{"compound": "L12 Fe3Pt (110) surface", "method": "DFT-r2SCAN", "E_surf [J m-2]": 2.15}
{"compound": "In2W3O12", "space_group": "Pbcn", "system": "(100) surface", "method": "DFT-r2SCAN", "E_surf [J m-2]": 0.44}